[PBEsol+D3(BJ)] AsGa2In3NSb3 in P1 (remark: doubtful: it includes the strain energy of another functional's geometry): enthalpy of mixing ΔH_mix from the C2 end members In3Ga2N2Sb3 and In3Ga2As2Sb3 = 1.857 meV per atom